Computed values

rhombohedral RbBaI₃ (R3̄, No. 148) by r²SCAN => energy of formation -1.92 eV/atom
inverse spinel FeGa₂O₄ (Imma, No. 74) by r²SCAN+U => energy of formation -1.98 eV/atom
Mg2TeS (I-42d) by r²SCAN+rVV10 => energy of formation -1.31 eV/atom
GdZnSn (P63/mmc) by r²SCAN => energy of formation -0.59 eV/atom
tetragonal Li₂NiGe₂ (I4₁/amd, No. 141) by r²SCAN => energy of formation -0.32 eV/atom
cubic TiC by r²SCAN => energy of formation -0.98 eV/atom; vs measured: formation enthalpy -185 kJ/mol (NaCl type, 298 K)
MgZn2P2 (P-4m2) by r²SCAN => energy of formation -0.42 eV/atom
orthorhombic ScSbTe₃ (Pnma, No. 62) by r²SCAN => energy of formation -0.77 eV/atom
Sc2Fe3Ga4 (Fmmm) by r²SCAN => energy of formation -0.37 eV/atom
TiSn4O10 (P-1) by r²SCAN => energy of formation -2.14 eV/atom
tetragonal NiRh₃Zn₄ (P4/mmm, No. 123) by r²SCAN => energy of formation -0.40 eV/atom
orthorhombic LaO(O₂) (Cmcm, No. 63) by r²SCAN => energy of formation -2.30 eV/atom
tetragonal Mn₂AlSi (I4/mmm, No. 139) by r²SCAN => energy of formation -0.31 eV/atom
hexagonal Hf₅Ge₃ (P6₃/mcm, No. 193) by r²SCAN => energy of formation -0.74 eV/atom
tetragonal Ag₂InAlSe₄ (I4̄, No. 82) by r²SCAN => energy of formation -0.64 eV/atom
triclinic K₂Mo₂O₇ (P1̄, No. 2) by r²SCAN+U => energy of formation -2.13 eV/atom
orthorhombic Ba₃PdIn₂ (Pnma, No. 62) by r²SCAN => energy of formation -0.52 eV/atom
monoclinic Ba₂V₃O₉ (P2₁, No. 4) by r²SCAN+U => energy of formation -2.85 eV/atom
LiYS2 (R-3m) by r²SCAN => energy of formation -2.12 eV/atom
tetragonal Ru₃Si (P4/mmm, No. 123) by r²SCAN => energy of formation -0.25 eV/atom
rhombohedral Cs₂Ca₂TeO₆ (R3̄, No. 148) by r²SCAN => energy of formation -2.16 eV/atom
Dy5Co19P12 (P-62m) by r²SCAN => energy of formation -0.85 eV/atom
tetragonal MnPt₈ (I4/mmm, No. 139) by r²SCAN => energy of formation -0.24 eV/atom
CeRu4Sb12 (Im-3) by r²SCAN => energy of formation -0.40 eV/atom